Calculated properties

Crystal	Symmetry	System	Functional	Remark	Result
ordered NaAlSi0.5Ge0.5	P4mm, no. 99	-	PET-OMat-S (machine-learned potential)	-	second-order elastic constant C44 22.65 GPa
O4 Ta1 V1	Cmmm, no. 65	+0.5% isotropic strain within the (100) plane	LDA	-	net spin moment 0.3 μ_B/atom
Ag7 Li1	Fm-3m, no. 225	+4.5% [001]/[110] shear strain	LDA	doubtful: the k-mesh, or the interpolation on it, may be too coarse	DOS within ~0.2 eV of E_F 0.285 states/eV per atom
Bi1 Nb6 Sb1	Pm-3, no. 200	-	r²SCAN	-	DOS within ~0.2 eV of E_F 0.415 states/eV per atom
Al2 As1 Ga1 P2	P3m1, no. 156	-	PET-OMat-S (machine-learned potential)	-	heat of formation -0.5 eV/atom
ordered Sn0.75Si0.25O2	Cmmm, no. 65	+1% isotropic strain within the (100) plane	GGA-PBE	-	direction-averaged hole mass m_h (harmonic mean) 1.604 m₀; strain energy per atom 3.180 meV/atom; mean in-plane normal stress in the tension-positive convention 4.667 GPa
barium cadmium tantalate	P-3m1, no. 164	-	GGA-PBEsol	-	computed energy band gap 3.4 eV
trigonal tellurium	P3_221, no. 154	uniaxial strain ε = +0.8% along [11-20]	PBEsol+D3	-	lowest Γ-point phonon frequency excluding acoustic modes (imaginary reported as negative) 76.80 cm^-1